First-principles data

MACE-MPA-0 (machine-learned potential) gives Nb3Ni2 (space group I4/mmm) a compression modulus of 173 GPa.
r²SCAN gives the (001) surface of ZrGa2Al3 (space group C2/c) (15.6 Å film) a DOS within ~0.2 eV of E_F of 0.265 states/eV per atom.
r²SCAN-L predicts that Al substituting for Ga (5-fold site) in Ca2Ir4ZnGa3 (space group P-4m2) (6.67% Al) has a DOS within ~0.4 eV of E_F of 0.389 states/eV per atom.
r²SCAN predicts that a neutral Cu vacancy (site 2 of 2) in PtCu6Zn (space group P4/mmm) (32-atom cell) has a DOS within ~0.4 eV of E_F of 0.286 states/eV per atom.
HSE predicts that aluminum at the gallium position (AlGa) (4-fold site) in Au2 Ba1 Ga2 (space group P4/nmm, No. 129) (1 in 16) has a ΔE_sub of -0.04 eV.
DFT-LDA predicts that a neutral vanadium vacancy defect (Va_V) in Mn4 Mo1 V1 (space group F-43m, No. 216) (24-atom cell) has a DOS within ~0.4 eV of E_F of 1.391 states/eV per atom.
HSE06+BSE gives the (10-10) surface of Pb2CdSe3 (space group P-3m1) (3.6 Å film) an E_B of the lowest-lying direct exciton of 0.695 eV and an E_X (lowest bright state) of 0.978 eV.
DFT-LDA gives the (100) surface plane of Be1 Hg1 S2 (space group Pmn21, No. 31) (7.4 Å film) (remark: doubtful: it includes the strain energy of another functional's geometry) a γ_surf of 0.55 J/m^2.
r²SCAN+D3(BJ) gives the (010) surface plane of C1 N1 Ta4 (space group C2/m, No. 12) (7.7 Å film) a γ_surf of 3.80 J/m^2.
HSE predicts that alpha-Ti (space group P63/mmc) has a DOS within ~0.4 eV of E_F of 0.724 states/eV per atom.
r²SCAN gives Ag1 As1 Na2 S4 (space group Pmn21, No. 31) an average nearest-neighbor distance around Na (CN = 4) of 2.747 angstrom.
HSE06+D3(BJ) gives a neutral hafnium vacancy defect (VHf) (next to 6 S) in ordered Hf0.6Zr0.4S1.2Se0.8 (space group P3m1, No. 156) (45-atom cell) a calculated maximum gap around the Fermi energy of 0.870 eV and a calculated E_gap (HOMO-LUMO) of 0.870 eV.